crystal & symmetry & method & result \\
\hline
AlMgSr & #74 & r2SCAN & average Bader volume of Sr 22.0 Å^3; average Bader volume of Mg 15.7 Å^3; average Bader volume of Al 42.0 Å^3 \\
AuCuPt$_2$ & #12 & r2SCAN & average Bader volume of Pt 16.4 Å^3; average Bader volume of Cu 10.7 Å^3; average Bader volume of Au 16.5 Å^3 \\
Al$_{12}$Mg$_{16}$Ta & #160 & r2SCAN & average Bader volume of Mg 8.0 Å^3; average Bader volume of Ta 27.6 Å^3; average Bader volume of Al 33.4 Å^3 \\
Al$_4$MnPt$_3$Y$_2$ & #115 & r2SCAN & average Bader volume of Y 15.6 Å^3; average Bader volume of Mn 17.0 Å^3; average Bader volume of Pt 33.8 Å^3; average Bader volume of Al 8.4 Å^3 \\
LaC2IO6 & C2/c & r2SCAN & average Bader volume of La 18.9 Å^3; average Bader volume of C 2.9 Å^3; average Bader volume of I 35.1 Å^3; average Bader volume of O 15.3 Å^3 \\
Ca$_4$N$_4$Zr & #2 & r2SCAN & average Bader volume of Ca 13.7 Å^3; average Bader volume of Zr 13.6 Å^3; average Bader volume of N 21.0 Å^3 \\
AgLaMg$_4$ & #189 & r2SCAN & average Bader volume of La 28.5 Å^3; average Bader volume of Mg 18.3 Å^3; average Bader volume of Ag 45.1 Å^3 \\
Ga$_2$InS$_6$Sn & #15 & r2SCAN & average Bader volume of In 15.5 Å^3; average Bader volume of Ga 12.8 Å^3; average Bader volume of Sn 17.9 Å^3; average Bader volume of S 27.4 Å^3 \\
CNSbSc$_3$ & #164 & r2SCAN & average Bader volume of Sc 10.2 Å^3; average Bader volume of C 17.5 Å^3; average Bader volume of Sb 31.2 Å^3; average Bader volume of N 15.4 Å^3 \\
MnO$_6$Pb$_2$Te & #225 & r2SCAN+U & average Bader volume of Pb 20.0 Å^3; average Bader volume of Mn 8.9 Å^3; average Bader volume of Te 8.2 Å^3; average Bader volume of O 12.6 Å^3 \\
RhSc$_2$Si$_2$ & #127 & r2SCAN & average Bader volume of Sc 11.1 Å^3; average Bader volume of Rh 23.0 Å^3; average Bader volume of Si 18.8 Å^3 \\
InK$_3$Pb$_8$Rb$_2$ & #166 & r2SCAN & average Bader volume of Rb 32.1 Å^3; average Bader volume of K 26.2 Å^3; average Bader volume of In 31.9 Å^3; average Bader volume of Pb 46.6 Å^3 \\
Ni$_2$TaZr & #38 & r2SCAN & average Bader volume of Zr 13.5 Å^3; average Bader volume of Ta 16.1 Å^3; average Bader volume of Ni 16.0 Å^3 \\
NaLiZnP2O7 & C2221 & r2SCAN & average Bader volume of Na 9.5 Å^3; average Bader volume of Li 3.0 Å^3; average Bader volume of Zn 10.5 Å^3; average Bader volume of P 2.9 Å^3; average Bader volume of O 16.8 Å^3 \\
YIrPtGe$_{2}$ & P4/nmm & r2SCAN & average Bader volume of Y 15.2 Å^3; average Bader volume of Ir 20.9 Å^3; average Bader volume of Pt 24.1 Å^3; average Bader volume of Ge 14.9 Å^3 \\
CaO$_9$P$_2$V$_2$ & #62 & r2SCAN+U & average Bader volume of Ca 12.4 Å^3; average Bader volume of V 8.3 Å^3; average Bader volume of P 2.7 Å^3; average Bader volume of O 14.9 Å^3 \\
HfMgTi & #63 & r2SCAN & average Bader volume of Mg 10.2 Å^3; average Bader volume of Hf 34.1 Å^3; average Bader volume of Ti 17.5 Å^3 \\
Sr2YbRuO6 & P21/c & r2SCAN & average Bader volume of Sr 16.3 Å^3; average Bader volume of Yb 11.6 Å^3; average Bader volume of Ru 9.7 Å^3; average Bader volume of O 13.3 Å^3 \\
Hf3In5 & Cmmm & r2SCAN & average Bader volume of Hf 18.5 Å^3; average Bader volume of In 23.6 Å^3 \\
BiFrLi$_2$ & #59 & r2SCAN+rVV10 & average Bader volume of Fr 51.4 Å^3; average Bader volume of Li 4.6 Å^3; average Bader volume of Bi 74.6 Å^3 \\
AuBaSb$_2$ & #63 & r2SCAN+rVV10 & average Bader volume of Ba 28.4 Å^3; average Bader volume of Au 26.5 Å^3; average Bader volume of Sb 32.1 Å^3 \\
AsC$_3$Sc$_6$ & #11 & r2SCAN & average Bader volume of Sc 11.5 Å^3; average Bader volume of C 20.1 Å^3; average Bader volume of As 29.5 Å^3 \\
Co$_3$Ir & #139 & r2SCAN & average Bader volume of Co 10.3 Å^3; average Bader volume of Ir 17.2 Å^3 \\
La6CuAu5 & Immm & r2SCAN & average Bader volume of La 23.0 Å^3; average Bader volume of Cu 24.8 Å^3; average Bader volume of Au 31.1 Å^3 \\
Fe$_2$O$_4$Sr & #11 & r2SCAN+U & average Bader volume of Sr 17.1 Å^3; average Bader volume of Fe 7.6 Å^3; average Bader volume of O 13.8 Å^3 \\
NbSb$_2$Si$_2$Ti & #99 & r2SCAN & average Bader volume of Ti 10.5 Å^3; average Bader volume of Nb 14.9 Å^3; average Bader volume of Si 17.2 Å^3; average Bader volume of Sb 24.3 Å^3 \\
Ga$_5$La$_2$Pt & #63 & r2SCAN & average Bader volume of La 22.3 Å^3; average Bader volume of Pt 28.4 Å^3; average Bader volume of Ga 19.8 Å^3 \\
Ca3NS & C2/c & r2SCAN & average Bader volume of Ca 17.3 Å^3; average Bader volume of N 23.5 Å^3; average Bader volume of S 33.7 Å^3 \\
La8Zn2Sn & C2/m & r2SCAN & average Bader volume of La 30.3 Å^3; average Bader volume of Zn 30.7 Å^3; average Bader volume of Sn 42.9 Å^3 \\
C10H8I2N2O2Pb & C2/c & r2SCAN+rVV10 & average Bader volume of N 9.8 Å^3; average Bader volume of H 6.3 Å^3; average Bader volume of Pb 25.7 Å^3; average Bader volume of C 10.8 Å^3; average Bader volume of O 14.2 Å^3; average Bader volume of I 52.2 Å^3 \\
CaO$_6$SbV & #163 & r2SCAN & average Bader volume of Ca 12.4 Å^3; average Bader volume of V 6.2 Å^3; average Bader volume of Sb 9.0 Å^3; average Bader volume of O 14.3 Å^3 \\
As$_2$O$_8$Zn$_3$ & #14 & r2SCAN & average Bader volume of Zn 9.9 Å^3; average Bader volume of As 7.5 Å^3; average Bader volume of O 14.4 Å^3 \\